DFT results

Formula & Symmetry & System & Functional & Remark & Result \\
\hline
Cs2AgPBr6 & #225 & - & DFT-PBEsol & - & lowest ω_opt(Γ) (< 0 if imaginary) 34.55 cm-1 \\
B20 RuGe & - & -3% uniaxial strain along [001], other dimensions held & PET-OMat-S (machine-learned potential) & - & lowest ω_opt(Γ) (< 0 if imaginary) 104.5 cm-1 \\
PbP2Te4 & #166 & on the lattice of PbAs2Te4 & rVV10 & - & lowest ω_opt(Γ) (< 0 if imaginary) -94.44 cm-1 \\
ordered Sn0.5Ge0.5O2 & #119 & at 5 GPa & DFT-r2SCAN & - & lowest ω_opt(Γ) (< 0 if imaginary) 162.3 cm-1; κ_L perpendicular to c at 300 K 16.45 W/m-K \\
KNaAg2C4N4 & #10 & at 6 GPa & DFT-PBEsol & - & lowest ω_opt(Γ) (< 0 if imaginary) 10.36 cm-1 \\
cesium lithium nickel fluoride CsLiNiF6 & #149 & - & DFT-PBEsol & - & lowest ω_opt(Γ) (< 0 if imaginary) 51.03 cm-1 \\
strontium indium fluoride SrInF6 & #225 & on the lattice of CaInF6 & DFT-PBEsol & - & lowest ω_opt(Γ) (< 0 if imaginary) -82.33 cm-1 \\
NiCu3 intermetallic & #221 & - & HSE12s & - & lowest ω_opt(Γ) (< 0 if imaginary) 165.1 cm-1 \\
zirconium hafnium nitride Zr2HfN & #71 & - & PET-MAD-S 1.6 (machine-learned potential) & - & lowest ω_opt(Γ) (< 0 if imaginary) 128.5 cm-1 \\
Ag3SbTe4 & #121 & - & DFT-PBEsol & - & lowest ω_opt(Γ) (< 0 if imaginary) 26.25 cm-1 \\
AlB3P2As2 & #156 & - & SevenNet-l3i5 (machine-learned potential) & doubtful: it relaxed to a cell whose proportions differ from the given one's by over 8% & lowest ω_opt(Γ) (< 0 if imaginary) 61.74 cm-1 \\
Ni5Sn intermetallic & #12 & - & DFT-HSE06 & - & lowest ω_opt(Γ) (< 0 if imaginary) 115.4 cm-1 \\
Mg3ZnO4 & Pm & - & r²SCAN+D3(BJ)-ATM & - & lowest ω_opt(Γ) (< 0 if imaginary) 121.2 cm-1; one-third of the trace of the high-frequency dielectric tensor 3.086; polarization-averaged long-wavelength refractive index 1.757 \\
BAlAs2 & #25 & +3% biaxial strain in the (001) plane & DFT-PBEsol & - & lowest ω_opt(Γ) (< 0 if imaginary) 71.16 cm-1 \\
MgVI4 & R-3m & - & DFT (LDA) & - & lowest ω_opt(Γ) (< 0 if imaginary) 23.62 cm-1 \\
Sc4PAsBi2 & #10 & +1.8% shear strain between [010] and [001] & DFT-r2SCAN & - & lowest ω_opt(Γ) (< 0 if imaginary) 71.06 cm-1 \\